{"compound": "non-crystalline Al2O3 with 7.2 surface OH groups per square nanometer", "system": "full inhibitor layer of benzotriazole (bound by benzotriazole + OH* → C6H4N3* + H2O), 1.11 nm² cell, 3.6 molecules per nm²", "method": "r2SCAN+rVV10", "remark": "one patch of a glass that a learned potential made; the slab has a lower form", "mean length of the N-Al bonds to the surface [Å]": 1.94, "mean Bader charge of a molecule's largest adsorbed fragment [e]": -0.82, "change in the cell's dipole moment from the uninhibited surface (positive if its positive end points outward) [e Å]": 0.09}